DFT results

At the DFT (PBEsol) level, tetragonal VAg (No. 129) shows a calculated band gap of 0.00 eV.